r²SCAN predicts that ordered Ge0.75Si0.25 (I-42d) has a density of 4.62 g/cm³ and an E_hull (compound itself excluded from the hull) of 5 meV per atom.

vdW-DF2 predicts that BrCl (Cmcm) has a density of 3.02 g/cm³.

r²SCAN predicts that intermetallic Nb4CuBe (P4/mcc) has a density of 7.97 g/cm³, an E_hull (compound itself excluded from the hull) of 42 meV per atom, a crystal binding energy relative to isolated atoms of 5.60 eV per atom and a N(EF) of 0.71 per eV per atom.

Measurements on K2Ag2SnSe4 (monoclinic) find a density of 4.845 g/cm³ (single crystal, X-ray density). r²SCAN+rVV10 predicts that K2Ag2SnSe4 (C222) has a density of 4.65 g/cm³, an E_hull (compound itself excluded from the hull) of 82 meV per atom and a crystal binding energy relative to isolated atoms of 3.16 eV per atom.

r²SCAN+rVV10 gives AgSb5Te4 (R-3m) a density of 6.99 g/cm³, an E_hull (compound itself excluded from the hull) of 77 meV per atom, a crystal binding energy relative to isolated atoms of 2.73 eV per atom and a N(EF) of 0.50 per eV per atom.

r²SCAN predicts that F10 K3 N6 P5 (R-3) has a density of 2.78 g/cm³, an E_hull (compound itself excluded from the hull) of 22 meV per atom and a crystal binding energy relative to isolated atoms of 4.37 eV per atom.

r²SCAN gives Rb2Na2BaP2 (rubidium sodium barium phosphide) (R-3m) a density of 3.19 g/cm³, an E_hull (compound itself excluded from the hull) of 36 meV per atom and a crystal binding energy relative to isolated atoms of 2.37 eV per atom.

r²SCAN+rVV10 gives Ba2 K1 O1 Sb1 (P4/mmm) a density of 4.96 g/cm³, an E_hull (compound itself excluded from the hull) of -7 meV per atom and a crystal binding energy relative to isolated atoms of 3.96 eV per atom.